Calculated properties

(10-10)-cut slab of B4 (wurtzite, P63mc) ZnO with 6 cationic layers and vacuum on both sides, (2×1) surface supercell, unpassivated, 1 Ga_Zn + 1 N_O per 34 Å², dopants in the subsurface (second) cation layer by r2SCAN+rVV10 (remark: not checked against measurements) -> nearest Ga–N separation 1.86 Å, mean per-bond change in bond vector at large distances from the dopants 0.01 Å